1. Co₂PtNi₅ (#139): OFR2 (remark: doubtful: it includes the strain energy of another functional's geometry) mixing enthalpy with respect to Pm3̄m Ni₃Co and Pm3̄m Pt₃Co -6.088 meV atom⁻¹